Calculated properties

Q: What does transition-state theory on rev-vdW-DF2//r²SCAN+rVV10 give for the etch step H2O2(g) → H2O (near the surface, with no covalent bond to it) + O (on a further Si and a further H), with the surface's Si-H parted (the first reaction of H2O2 near the Si-H end group's bond of (*Si)3SiH) on Si(111), with one H on each top Si atom (1.15 nm² cell) (remark: r2SCAN+rVV10 missed its lab check on barriers; another bond may react more easily)?
A: The log10 of the rate of crossing the barrier in s⁻¹ (from the gas at 1 Torr, per free site, 25 °C) is -6.2, the log10 of the rate of crossing the barrier in s⁻¹ (from the gas at 1 Torr, per free site, 250 °C) is -2.2, the log10 of the rate of crossing the barrier in s⁻¹ (from the gas at 1 Torr, per free site, 600 °C) is 0.2, the log10 of the rate constant of crossing the barrier in s⁻¹ (from the adsorbed state, 25 °C) is 1.2 and the log10 of the rate constant of crossing the barrier in s⁻¹ (from the adsorbed state, 250 °C) is 6.0.

Task: estimate the transition-state theory on r²SCAN+rVV10 result for the reaction O-HfCl3* + HCOOH → O-HfCl2(O2CH)* + HCl (co-reactant's ligand exchange; following O-H* + HfCl4 → O-HfCl3* + HCl; the grafted Hf is bonded to one O and one OH of the surface) on α-cristobalite SiO2(101) with 4.9 single silanols per nm² (1.63 nm² cell) (remark: this method missed its lab check on barriers; the products lie above the transition state; the saddle may be that of another motion).
Answer: log10 of the rate of crossing the barrier in s⁻¹ (from the gas at 1 Torr, per free site, 200 °C) 3.1, log10 of the rate of crossing the barrier in s⁻¹ (from the gas at 1 Torr, per free site, 300 °C) 2.8, log10 of the rate of crossing the barrier in s⁻¹ (from the gas at 1 Torr, per free site, 400 °C) 2.6, log10 of the rate constant of crossing the barrier in s⁻¹ (from the adsorbed state, 100 °C) 1.6, log10 of the rate constant of crossing the barrier in s⁻¹ (from the adsorbed state, 200 °C) 4.0 and log10 of the rate constant of crossing the barrier in s⁻¹ (from the adsorbed state, 300 °C) 5.6